Simulation summary

MgO (Fm-3m), B on Mg's site next to Sc on Mg's site, charge +1, Cs symmetry by HSE06 at r²SCAN's lattice -> mean distance from B to 3 O neighbours (for the defect's B) 1.532 Å
interstitial hydrogen in amorphous indium tungsten zinc oxide (In:W:Zn = 3:1:2), averaged over sites by HISS (remark: a learned potential made the glass; not checked against measurements; in r2SCAN it would probably ionise first at some sites) -> lowest single-hop barrier (charge -1, H moves among the metals) 0.96 eV
gaseous ReO2Br, name: bromodioxorhenium by G0W0@ωB97X-D3(BJ)//ωB97X-D3(BJ) (remark: not checked against measurements) -> binding energy of occupied level 7 (counted from the highest, with levels of like energy grouped) 14.7 eV, binding energy of occupied level 8 (counted from the highest, with levels of like energy grouped) 15.5 eV, binding energy of occupied level 9 (counted from the highest, with levels of like energy grouped) 15.8 eV, binding energy of occupied level 10 (counted from the highest, with levels of like energy grouped) 25.2 eV, binding energy of occupied level 11 (counted from the highest, with levels of like energy grouped) 29.3 eV, binding energy of occupied level 12 (counted from the highest, with levels of like energy grouped) 29.9 eV
single Y atom on free-standing monolayer 1H-MoSe2 with one Se of the top layer substituted by O, at the site with the largest binding energy by r²SCAN+rVV10 -> shortest Y-Mo distance 2.89 Å
CH2C(C)O* → CH2CC* + O* step on the (001) face of Al/Cu-terminated η2-CuAl, indexed with b < c < a by harmonic transition-state theory on rev-vdW-DF2 (remark: this method missed its lab check on barriers; the surface itself rearranges) -> log10 of the forward rate constant in s⁻¹ (200 °C) 0.7, log10 of the forward rate constant in s⁻¹ (300 °C) 2.9, log10 of the forward rate constant in s⁻¹ (400 °C) 4.5, log10 of the backward rate constant in s⁻¹ (300 °C, per site at unit coverages) 1.6
zircon-type ZrSiO4, Y_{Zr}–Y_{Zr} pair, charge -1, spin 1/2, about Cs symmetry, nucleus: O with 1 Si at 1.61 Å, 1 Y at 2.23 Å and 1 Zr at 2.23 Å, 2.97 Å from the atom with the most spin, mean of 2 alike by r²SCAN on HSE06 geometries (remark: in a test radical the isotropic part was over 25% off the all-electron value) -> isotropic ¹⁷O hyperfine coupling a -5.19 MHz, axial ¹⁷O hyperfine coupling b (A∥ = a + 2b) -5.83 MHz
Si(100)-(2×1), with one Cl on each dimer atom, Al atom (in C6H18AlN3; bonded to 3 N, and to Cl of the surface) of reacted Al(NMe2)3 (turned into C6H18AlClN3 (with Cl from the slab, on Si)), coverage 0.85 per nm² by HSE06 ΔSCF on r²SCAN+rVV10 geometries (remark: its lab check passed, but had no case like this; its calibration, in a metal, may not carry over; other products may be lower) -> core-level Al 2p3/2 binding energy (from the vacuum level of the adsorbate-free surface, calibrated to one measured line) 78.10 eV
cubic Mo3Al (Pm-3n, #223), Co_{Al} by RPBE on r²SCAN geometries (remark: not checked against measurements) -> solution energy (against bulk Co and bulk Al) 1.42 eV
Hf0.75Zr0.25O2 in the tetragonal P42/nmc structure with Mg replacing 3.12% of the cations, charge-balanced by vacancies on 1.56% of the O sites, zero external stress, random alloy modelled by one Hf23Zr8MgO63 SQS by r2SCAN meta-GGA (remark: not checked against measurements) -> mean optical permittivity 4.75
amorphous In-Ga-O with In:Ga = 1:1, O atom (bonded to 1 In and 2 Ga; 2.48 Å from the defect) at an O vacancy holding one H (charge -1; as H on metal; the missing O was bonded to 2 In and 1 Ga; nearest metals Ga at 1.5 Å, In at 1.8 Å, In at 2.3 Å, Ga at 3.0 Å and Ga at 3.3 Å) by LAK on r²SCAN geometries (remark: such values missed their lab check; a learned potential made the glass; it may ionize in a larger cell; metals trap two of the electrons, and in HSE06 such forms are almost never as stable as charge +1) -> quadrupole coupling C_Q of ¹⁷O 3.57 MHz
(-111) facet of HfF4, ligand transfer F* + AlCl(CH3)2 → Cl* + AlF(CH3)2, which hands Cl to a top Hf atom (originally bonded to 6 F), 1.78 nm² slab cell by HSE06-D3(BJ)//r²SCAN+rVV10 (remark: r2SCAN+rVV10 missed its lab check on barriers; a higher saddle may lie on the way; a lower path may exist) -> activation barrier (from the adsorbed state) 0.20 eV, transition-state energy (relative to the separated reactants) -1.44 eV, reverse barrier (from the adsorbed products) 0.14 eV
monoclinic HfO2 (P21/c), Sn on Hf's site next to interstitial Li, charge 0, spin 1/2, about C1 symmetry, nucleus: O with 1 Li at 2.07 Å, 3 Hf at 2.17 to 2.20 Å and 1 Sn at 2.45 Å, 2.45 Å from the atom with the most spin by PBEsol on HSE06 geometries (remark: this charge is never the stable one) -> isotropic ¹⁷O hyperfine coupling a -76.0 MHz, axial ¹⁷O hyperfine coupling b (A∥ = a + 2b) -10.5 MHz, quadrupole coupling eQVzz/h of ¹⁷O 0.66 MHz, net spin on the atom (in its Voronoi cell) 0.084 electrons
amorphous Ga2O3, O atom (bonded to 3 Ga; 3.30 Å from the defect) at interstitial H (charge -1; as a hydroxyl; nearest metals Ga at 2.3 Å, Ga at 2.5 Å, Ga at 2.7 Å, Ga at 2.8 Å and Ga at 3.0 Å) by HSE06 on r²SCAN geometries (remark: such values missed their lab check; a learned potential made the glass; metals trap two of the electrons; includes a lasting rearrangement of the glass) -> quadrupole coupling C_Q of ¹⁷O 5.17 MHz
Si(OH)3-Si(OH)3 + F⁻ in water, Si-Si bond cleavage (cluster model of silicon), microsolvated by 3 extra waters, 1 mol/L etchant, associative route by LC-ωPBE-D3(BJ)/SMD//B3LYP-D4 (remark: this method missed its lab check) -> Gibbs energy of the reactant complex relative to the separated reactants (25 °C) 6.8 kJ/mol, Gibbs energy of the first transition state relative to the separated reactants (Si-F forms, 25 °C) 35.7 kJ/mol, Gibbs energy of the first intermediate relative to the separated reactants (adduct, 25 °C) 29.8 kJ/mol, Gibbs energy of the second transition state relative to the separated reactants (Si-Si breaks, 25 °C) 92.3 kJ/mol, Gibbs energy of the second intermediate relative to the separated reactants (with the bond broken and a new group on the center, 25 °C) 70.7 kJ/mol, Gibbs energy of the product complex relative to the separated reactants (25 °C) -101.3 kJ/mol
amorphous In-Ga-Zn oxide (In:Ga:Zn = 1:1:4), O atom (bonded to 4 Zn; 2.65 Å from the defect) at interstitial H (charge -1; as H on metal; nearest metals Zn at 1.9 Å, In at 1.9 Å, Zn at 2.2 Å, Zn at 2.5 Å and Zn at 3.2 Å) by HSE06 on r²SCAN geometries (remark: such values missed their lab check; a learned potential made the glass; usually not the lowest form at this charge; includes a lasting rearrangement of the glass) -> quadrupole coupling C_Q of ¹⁷O 1.55 MHz
wurtzite ZnO co-doped with Na (25% of cation sites) and Al (25% of cation sites), zero external stress, random alloy modelled by one Zn24Na12Al12O48 SQS by HSE06 hybrid DFT (remark: not checked against measurements) -> static permittivity perpendicular to c (at fixed strain) 8.70, static permittivity along c (at fixed strain) 8.67
zinc-blende GaAs (F-43m), Si on As's site next to Zn on Ga's site, charge -1, spin 1/2, about C3v symmetry, nucleus: Zn with 3 As at 2.43 Å and 1 Si at 2.55 Å, part of the defect, 2.55 Å from the atom with the most spin by HSE06 hybrid DFT (remark: the isotropic part lacks core polarization) -> isotropic ⁶⁷Zn hyperfine coupling a 2.45 MHz, axial ⁶⁷Zn hyperfine coupling b (A∥ = a + 2b) 10.6 MHz
tetragonal HfSiO4 (I41/amd, #141), C_{Hf} by HSE06 hybrid DFT (remark: a charge may not be stable; the host's gap may be too narrow) -> transition level above valence band (+1/0) 1.14 eV, transition level below conduction band (+1/0) 6.11 eV
amorphous InGaZnO4, Zn atom (bonded to 4 O; 3.90 Å from the defect) at an O vacancy (charge +2; the missing O was bonded to 1 In and 2 Zn; nearest metals Zn at 2.0 Å, In at 2.2 Å, Zn at 2.4 Å, Ga at 2.7 Å and Ga at 2.7 Å) by r2SCAN meta-GGA (remark: such values missed their lab check; a learned potential made the glass; the sign means little, as η is near 1) -> quadrupole coupling C_Q of ⁶⁷Zn 21.9 MHz, field-gradient asymmetry η 0.99
4H-SiC (P63mc), Pt on Si's site, 4H polytype, charge 0, spin 1, on the hexagonal site of Si, about Cs symmetry, nucleus: C with 4 Si at 1.88 to 1.89 Å, 4.76 Å from the atom with the most spin by r²SCAN on HSE06 geometries (remark: the ground state is unsure) -> net spin on the atom (in its Voronoi cell) 0.026 electrons
Al on the Ni site at the (111) twin boundary in MnP-type NiSi, solute swapped for a Ni atom 0.9 Å from the plane of the boundary, one per 1.14 nm² of boundary area by r2SCAN meta-GGA (remark: not checked against measurements) -> segregation energy from a substitutional site in bulk NiSi (negative if bound) -1.33 eV
amorphous In-Ga-Zn-O (In:Ga:Zn = 2:3:1), O atom (bonded to 3 Ga; 2.57 Å from the defect) at an O vacancy holding one H (charge +1; as H on metal; the missing O was bonded to 2 Ga and 1 Zn; nearest metals Ga at 1.7 Å, Ga at 1.7 Å, Zn at 2.6 Å, Ga at 3.5 Å and Zn at 3.5 Å) by r2SCAN meta-GGA (remark: such values missed their lab check; a learned potential made the glass; includes a lasting rearrangement of the glass) -> quadrupole coupling C_Q of ¹⁷O 5.74 MHz, field-gradient asymmetry η 0.71
Ta at the Σ5 (310)[001] symmetric tilt grain boundary in bcc W, substituting for W, 1.26 solute atoms per nm² by PBEsol + Landauer transport (remark: the same calculation in r2SCAN missed its lab check on pure metals' clean boundaries; may not be converged) -> specific resistance added to the clean boundary's 0.040 fΩ m², specific resistance 1.07 fΩ m², mean electron reflection probability 50.5 %, Landauer conductance per area 0.4713 ×10¹⁵ S/m²
atomic C adsorbed on Mo(110) precovered with 10.7 F per nm², 1.12 nm² cell by rev-vdW-DF2 (remark: this method missed its lab check on clean surfaces; the layer has a lower arrangement that the search missed) -> formation energy (against CH4(g) and H2(g)) 0.98 eV, change in adsorption energy from the clean surface (positive if weaker) 0.11 eV
Cu(111)/wz-Zn0.67Mg0.33O(0001)/Cu(111) heterostructure under short-circuit conditions, sharp-interface monodomain model, 8 cation planes, ordered supercell with zigzag minority-cation chains, Cu (fcc, Fm-3m) strained to the film's in-plane cell by r²SCAN+rVV10 (remark: this method missed its lab check; a band edge is near the Fermi level in r2SCAN+rVV10, so carriers may spill into the film; includes any change in the interface's bonding) -> change in the electron barrier on polarization switching (pointing away from the electrode minus toward it) -0.31 eV, effective screening length -0.016 Å
reaction Rh(CH2CHCHCH2)(Cp)* → Rh(cyclo[CCHCHCHCH])(CH2CHCHCH2)* + H* on Rh(211) precovered with 11.2 H per nm², slab cell with a surface area of 1.78 nm² by RPBE//rev-vdW-DF2 (remark: it binds differently on the clean surface) -> energy of the transition state less that on the clean surface, both relative to the gas 1.23 eV
single Ir interstitial in amorphous SiOₓ, x = 1.75, ground-state site in each structural model, averaged over models by DD-PBE0 on r²SCAN geometries (remark: not checked against measurements; the glass is a bond-switching model; a charge between them is left out, as it didn't stay on the guest) -> transition level above valence band (+3/+1) 1.62 eV
an extra Li atom in amorphous TeO2, charge +1, Fermi level at mid-gap, mean over cells' lowest sites by r²SCAN+rVV10 on r²SCAN geometries (remark: not checked against measurements; a learned potential made the glass) -> solution energy (against bulk Li) -2.93 eV, solution energy (against a free Li atom) -4.55 eV
polar orthorhombic (Pca21) HfO2 with Y on 6.25% of the cation sites and compensating vacancies on 1.56% of the O sites, (111)-oriented film at -2% biaxial strain, single Hf30Y2O63 special quasirandom structure, lowest unconstrained polarization-switching path found for 32 formula units by HSE06 on r²SCAN+rVV10 geometries (remark: not checked against measurements) -> switching barrier 35.7 meV per formula unit
the gas-phase silylation TaH3Cp2 + SiH4 → TaH3(SiH3)Cp + CpH by PW6B95-D3(BJ)//ωB97X-D3(BJ) (remark: not checked against measurements) -> reaction enthalpy at 298 K 268.3 kJ/mol
amorphous Ga-Zn-O with Ga:Zn = 1:5, O atom (neighbours Ga at 1.85 Å (which has 4 O), Zn at 1.94 Å (4 O), Zn at 1.99 Å (4 O); 2.36 Å from the defect) at an O vacancy (charge +2; the missing O was bonded to 1 Ga and 2 Zn; nearest metals Zn at 2.0 Å, Zn at 2.7 Å, Ga at 2.7 Å, Zn at 2.8 Å and Zn at 3.0 Å) by HSE06 ΔSCF on r²SCAN geometries (remark: not checked against measurements; a learned potential made the glass; includes a lasting rearrangement of the glass; without the cell's charged background, about 0.2 eV higher per unit of positive charge) -> core-level O 1s binding-energy shift (relative to its element's mean in the defect-free film) 0.05 eV
amorphous Ga-Zn-O with Ga:Zn = 1:2, Zn atom (neighbours O at 1.93, 1.96 and 2.07 Å; nearest metal Zn at 3.00 Å; 1.74 Å from the defect) at an O vacancy with one H 2.9 Å away (charge 0; as H on metal; the missing O was bonded to 1 Ga and 3 Zn; the metals nearest to the vacant site are Zn at 1.7 Å, Zn at 1.9 Å, Ga at 3.4 Å, Zn at 3.4 Å and Ga at 3.6 Å) by HSE06 on r²SCAN geometries (remark: a learned potential made the glass; this form is never the stable one in HSE06) -> net s spin on the atom (in its PAW sphere) 0.067 electrons, net p spin on the atom (in its PAW sphere) 0.045 electrons, net d spin on the atom (in its PAW sphere) 0.005 electrons